Computed values

Within MACE-MPA-0 (machine-learned potential), Mg2AsBiO6 (space group R3) is found to have an elastic constant C44 of 57.69 GPa, a Hill-averaged Poisson ratio of 0.304, a longitudinal acoustic velocity (polycrystalline average) of 5.965 km/s, a transverse acoustic velocity v_T in polycrystalline form of 3.164 km/s and an elastic Debye temperature θ_D of 463.0 K. Within PET-OMat-S (machine-learned potential), Mn4Co2PbSi (space group P-4m2) (remark: doubtful: it relaxed to a cell whose proportions differ from the given one's by over 8%) is found to have an elastic constant C44 of 100.2 GPa, a Hill-averaged Poisson ratio of 0.234, a longitudinal acoustic velocity (polycrystalline average) of 4.173 km/s, a transverse acoustic velocity v_T in polycrystalline form of 2.459 km/s and an elastic Debye temperature θ_D of 347.4 K. Co₄AgRu₅ (space group P4/mmm, tetragonal) (at the lattice parameters of Co₄AgAl₅) was studied in DFT-PBEsol, where its elastic constant C44 equals 204.6 GPa and its maximum local spin moment equals 1.276 Bohr magnetons. Within MACE-MPA-0 (machine-learned potential), HfPdGa (space group P-62m) (remark: doubtful: it relaxed to a cell whose proportions differ from the given one's by over 8%) is found to have an elastic constant C44 of 74.80 GPa, a Hill-averaged Poisson ratio of 0.343, a longitudinal acoustic velocity (polycrystalline average) of 4.346 km/s, a transverse acoustic velocity v_T in polycrystalline form of 2.127 km/s and an elastic Debye temperature θ_D of 275.5 K. Within PET-OMat-S (machine-learned potential), Co₂TaAl (space group P4/mmm, tetragonal) (at the lattice parameters of Ti₂TaAl) is found to have an elastic constant C44 of 29.98 GPa, a Hill-averaged Poisson ratio of 0.216, a longitudinal acoustic velocity (polycrystalline average) of 3.147 km/s, a transverse acoustic velocity v_T in polycrystalline form of 1.894 km/s and an elastic Debye temperature θ_D of 242.2 K. Within SevenNet-l3i5 (machine-learned potential), MnTe (space group I4/m) (remark: doubtful: the cell is unstable against strain in DFT) is found to have an elastic constant C44 of 14.90 GPa, a Hill-averaged Poisson ratio of 0.307, a longitudinal acoustic velocity (polycrystalline average) of 2.755 km/s, a transverse acoustic velocity v_T in polycrystalline form of 1.454 km/s and an elastic Debye temperature θ_D of 160.1 K. Experimentally, MnTe (P63/mmc) has a Debye temperature of 166 K (calorimetric, from heat capacity at 80 to 100 K). Experimentally, MnTe (hexagonal, P63/mmc) has a longitudinal speed of sound of 3.42 km/s (82 K, in 40 kOe magnetic field) and a transverse speed of sound of 1.83 km/s (81 K, in 40 kOe magnetic field). TiFe₂Zn (space group P4/mmm, tetragonal) was studied in SevenNet-0 (machine-learned potential) (remark: doubtful: it relaxed to a cell whose proportions differ from the given one's by over 8%), where its elastic constant C44 equals 69.41 GPa and its Hill-averaged Poisson ratio equals 0.360. Within PET-OMat-S (machine-learned potential), SrBaBi (space group I4/mmm, tetragonal) is found to have an elastic constant C44 of 15.47 GPa, a Hill-averaged Poisson ratio of 0.205, a longitudinal acoustic velocity (polycrystalline average) of 2.756 km/s, a transverse acoustic velocity v_T in polycrystalline form of 1.680 km/s and an elastic Debye temperature θ_D of 158.1 K. Mn23Si6 (space group Fm-3m) (at 1.5 GPa) was studied in DFT-r2SCAN (remark: doubtful), where its elastic constant C44 equals 62.51 GPa, its maximum local spin moment equals 4.124 Bohr magnetons, its Hill-averaged Poisson ratio equals 0.274, its longitudinal acoustic velocity (polycrystalline average) equals 5.368 km/s, its transverse acoustic velocity v_T in polycrystalline form equals 2.994 km/s and its elastic Debye temperature θ_D equals 410.3 K. TaFe₄Hg (space group F4̄3m, cubic) (at the lattice parameters of TaFe₄Zn) was studied in DFT-PBEsol, where its elastic constant C44 equals 133.3 GPa, its maximum local spin moment equals 1.577 Bohr magnetons, its Hill-averaged Poisson ratio equals 0.311, its longitudinal acoustic velocity (polycrystalline average) equals 5.718 km/s, its transverse acoustic velocity v_T in polycrystalline form equals 2.995 km/s and its elastic Debye temperature θ_D equals 434.6 K. IrCo₅Ni₄ (space group P3m1, trigonal) was studied in MACE-MPA-0 (machine-learned potential), where its elastic constant C44 equals 72.96 GPa, its Hill-averaged Poisson ratio equals 0.309, its longitudinal acoustic velocity (polycrystalline average) equals 5.701 km/s, its transverse acoustic velocity v_T in polycrystalline form equals 2.999 km/s and its elastic Debye temperature θ_D equals 442.5 K. Ir₇Ni₂ (space group P3̄1m, trigonal) (at the lattice parameters of Co₇Ni₂) was studied in MACE-MPA-0 (machine-learned potential), where its elastic constant C44 equals 333.8 GPa, its Hill-averaged Poisson ratio equals 0.341, its longitudinal acoustic velocity (polycrystalline average) equals 8.006 km/s, its transverse acoustic velocity v_T in polycrystalline form equals 3.933 km/s and its elastic Debye temperature θ_D equals 592.4 K. Within vdW-DF3-opt1, CrP₂ (space group P6̄m2, hexagonal) is found to have an elastic constant C44 of 95.14 GPa, a Hill-averaged Poisson ratio of 0.269, a longitudinal acoustic velocity (polycrystalline average) of 7.470 km/s, a transverse acoustic velocity v_T in polycrystalline form of 4.199 km/s and an elastic Debye temperature θ_D of 574.1 K. ScTi₂B₆ (space group P6/mmm, hexagonal) was studied in SevenNet-l3i5 (machine-learned potential), where its elastic constant C44 equals 163.8 GPa, its Hill-averaged Poisson ratio equals 0.199, its longitudinal acoustic velocity (polycrystalline average) equals 10.22 km/s, its transverse acoustic velocity v_T in polycrystalline form equals 6.268 km/s and its elastic Debye temperature θ_D equals 991.5 K. Within DFT-r2SCAN, LuCl3 (space group P63/m) (remark: doubtful: the cell is unstable against strain in DFT) is found to have an elastic constant C44 of 20.05 GPa and a Hill-averaged Poisson ratio of 0.270. Within DFT-r2SCAN, WZnGa2 (space group I-4m2) (remark: doubtful: differences from other cells or methods may come from unequal k-meshes, smearings or other settings) is found to have an elastic constant C44 of 98.89 GPa. LiAg₂TaSe₄ (space group I4̄, tetragonal) was studied in PET-MAD-S 1.6 (machine-learned potential), where its elastic constant C44 equals 12.06 GPa, its Hill-averaged Poisson ratio equals 0.374, its longitudinal acoustic velocity (polycrystalline average) equals 3.008 km/s, its transverse acoustic velocity v_T in polycrystalline form equals 1.351 km/s and its elastic Debye temperature θ_D equals 152.7 K. Within SevenNet-0 (machine-learned potential), V₂Mn₃Co (space group R3̄m, rhombohedral) is found to have an elastic constant C44 of 42.74 GPa, a Hill-averaged Poisson ratio of 0.379, a longitudinal acoustic velocity (polycrystalline average) of 6.477 km/s, a transverse acoustic velocity v_T in polycrystalline form of 2.864 km/s and an elastic Debye temperature θ_D of 425.1 K. BaPtCdGa2 (space group I-4m2) was studied in PET-OMat-S (machine-learned potential), where its elastic constant C44 equals 12.70 GPa, its Hill-averaged Poisson ratio equals 0.384, its longitudinal acoustic velocity (polycrystalline average) equals 2.794 km/s, its transverse acoustic velocity v_T in polycrystalline form equals 1.212 km/s and its elastic Debye temperature θ_D equals 141.8 K. Within PET-OMat-S+D3(BJ) (machine-learned potential), Sr3CaS4 (space group P4/mmm) is found to have an elastic constant C44 of 27.06 GPa, a Hill-averaged Poisson ratio of 0.223, a longitudinal acoustic velocity (polycrystalline average) of 5.388 km/s, a transverse acoustic velocity v_T in polycrystalline form of 3.218 km/s and an elastic Debye temperature θ_D of 358.7 K. Within PET-MAD-S 1.6+D3(BJ) (machine-learned potential), TiSn₃SSe₇ (space group P3m1, trigonal) is found to have an elastic constant C44 of 9.13 GPa and a Hill-averaged Poisson ratio of 0.271. CdHgZn3Te5 (space group R3m) was studied in MACE-MPA-0 (machine-learned potential), where its elastic constant C44 equals 14.03 GPa, its Hill-averaged Poisson ratio equals 0.323, its longitudinal acoustic velocity (polycrystalline average) equals 3.244 km/s, its transverse acoustic velocity v_T in polycrystalline form equals 1.661 km/s and its elastic Debye temperature θ_D equals 173.5 K. Fe₃Ni₅ (space group R3̄m, rhombohedral) was studied in PET-OMat-S (machine-learned potential), where its elastic constant C44 equals 73.44 GPa, its Hill-averaged Poisson ratio equals 0.295, its longitudinal acoustic velocity (polycrystalline average) equals 5.618 km/s, its transverse acoustic velocity v_T in polycrystalline form equals 3.031 km/s and its elastic Debye temperature θ_D equals 451.7 K. Zr₂PbB (space group R3̄m, rhombohedral) was studied in MACE-MPA-0 (machine-learned potential), where its elastic constant C44 equals 16.77 GPa, its Hill-averaged Poisson ratio equals 0.339, its longitudinal acoustic velocity (polycrystalline average) equals 3.839 km/s, its transverse acoustic velocity v_T in polycrystalline form equals 1.897 km/s and its elastic Debye temperature θ_D equals 233.2 K.